{"compound": "adsorbate-free Pt(111) surface", "system": "ordered monolayer of the phosphonic acid C10H6F17O3P (R-PO(OH)2 → RPO3H* + ½ H2, R = 1H,1H,2H,2H-perfluorodecyl), coverage 2.5 molecules nm⁻², 1 per surface cell", "method": "rev-vdW-DF2", "remark": "not checked against measurements", "grafting energy per molecule from the vapour onto the ungrafted surface (favourable when negative) [eV]": -1.38, "reaction energy per unit area relative to the uncoated surface and gas-phase molecules (negative = favorable) [eV/nm²]": -3.4, "work function of the surface without the monolayer [eV]": 5.97}